DFT results

| compound | space group | case | functional | result |
|---|---|---|---|---|
| Cl₆HgRbTl | P312 | - | MACE-MPA-0 (machine-learned potential) | atomic volume 35 A^3/atom |
| LaPtSn | P31m | In substituting for Sn, 1 in 9 | r²SCAN | length of lattice vector a 7.690 angstrom; c-axis lattice parameter 4.197 angstrom; average distance from the dopant site to its 12 nearest neighbors 3.225 angstrom; change in average atomic volume -0.166 % |